Calculated properties

Hf2MnIn (space group P4/mmm, tetragonal) was studied in AM05, where its ΔEf equals -0.21 eV/atom.
NbV5C2As2 (space group Amm2, orthorhombic) was studied in PET-OMat-S (machine-learned potential), where its ΔEf equals -0.51 eV/atom.
MgGa2SnN4 (space group Pmm2, orthorhombic) was studied in WC, where its ΔEf equals -0.42 eV/atom.
ordered Zr0.5Ti0.5TaN2 (space group Pmm2, orthorhombic) was studied in DFT (PBEsol), where its ΔEf equals -1.58 eV/atom.
InGeTe2 (space group Fd-3m) was studied in DFT (r2SCAN), where its ΔEf equals -0.18 eV/atom.
Within DFT (PBEsol), ordered La2Sn0.5Si0.5Ge2 (space group P4/m, tetragonal) is found to have a ΔEf of -0.76 eV/atom.
Hf2ZrGeO8 (space group C2/m, monoclinic) was studied in hybrid DFT (HSE06) (remark: doubtful: it includes the strain energy of another functional's geometry), where its ΔEf equals -3.15 eV/atom.
Within DFT (r2SCAN), CaZr2Pt3 (space group P4/mmm, tetragonal) is found to have a ΔEf of -1.06 eV/atom.
BaTlO3 (space group Pm-3m, cubic) was studied in MACE-MPA-0 (machine-learned potential), where its ΔEf equals -1.43 eV/atom.
CsVCl6 (space group F-43m) was studied in DFT (PBEsol), where its ΔEf equals -1.32 eV/atom.
Ba3S (space group Cmme, orthorhombic) was studied in DFT (r2SCAN), where its ΔEf equals -1.01 eV/atom.
W5TiNi2 (space group P-4m2, tetragonal) was studied in DFT (r2SCAN), where its ΔEf equals 0.10 eV/atom.
Within PET-OMat-S (machine-learned potential), Mo3Rh4Ir (space group Cmm2) is found to have a ΔEf of -0.14 eV/atom.
Within mBEEF, La6GeSb2 (space group Amm2, orthorhombic) (remark: doubtful: it includes the strain energy of another functional's geometry) is found to have a ΔEf of -0.86 eV/atom.
Hf2N2Se (space group P-3m1, trigonal) was studied in DFT (r2SCAN), where its ΔEf equals -1.96 eV/atom.
TiWO5 (space group Pmc2_1, orthorhombic) was studied in DFT (r2SCAN) (remark: doubtful: it includes the strain energy of another functional's geometry), where its ΔEf equals -2.54 eV/atom.
Pb2SiS4 (space group Ama2) was studied in SevenNet-0 (machine-learned potential), where its ΔEf equals -0.62 eV/atom.
Within DFT (PBEsol), Al4PAs3 (space group Amm2) is found to have a ΔEf of -0.46 eV/atom.
Ti2Ga3 (space group Cmcm, orthorhombic) was studied in DFT (r2SCAN) (remark: doubtful: it includes the strain energy of another functional's geometry), where its ΔEf equals -0.41 eV/atom.
Within PET-OMat-S (machine-learned potential), K3In2Br5 (space group I4/mmm, tetragonal) is found to have a ΔEf of -1.44 eV/atom.
Within DFT (PBEsol), Mg8S3Se4Te (space group P4/mmm) is found to have a ΔEf of -1.25 eV/atom.
Within MACE-MPA-0 (machine-learned potential), CrPt5 (space group P4/mmm, tetragonal) is found to have a ΔEf of -0.13 eV/atom.
MnCo7 (space group P-6m2) was studied in DFT-LDA (remark: doubtful), where its ΔEf equals 0.01 eV/atom.
Within WC, WMnFeZn (space group F-43m, cubic) is found to have a ΔEf of 0.05 eV/atom.